1. cubic perovskite O₃PbTi: AM05 theoretical energy band gap 1.6 eV